compound & symmetry & system & theory & remark & activation energy for oxygen migration by the vacancy mechanism along the most favourable path [eV] \\
\hline
CrBiCa2O6 & No. 36 & ion: O, by: vacancy, directions: 1 & r2SCAN+U (on a learned potential's structures, which DFT didn't relax again where its forces were small, with any size correction from that potential's own relaxations) & here with no correction for the supercell's size & 0.54 \\